Task: estimate the SCAN+rVV10 result for orthorhombic SbInO<sub>3</sub> (Pna2<sub>1</sub>, no. 33).
Answer: calculated lowest direct bandgap 3.075 eV

Q: What does B1WC give for rhombohedral ScAlPAs (R3m, no. 160) (+1% (11-20) biaxial strain)?
A: The calculated lowest direct bandgap is 2.239 eV.